Computed values

crystal; space group; functional; result
C₁₆H₃₂CuN₁₄O₆; P1̄, No. 2; r²SCAN+rVV10; "nitrogen 2p occupation number per atom 3.3; occupied N 2p band center relative to the valence band maximum -5.47 eV; hydrogen 1s occupation number per atom 0.6; occupied H 1s band center relative to the valence band maximum -6.59 eV"
SrMnO₃; P6₃mc, No. 186; r²SCAN+U; "electron effective mass in the ab plane 5.3 m_0; electron effective mass along the c axis 2.2 m_0"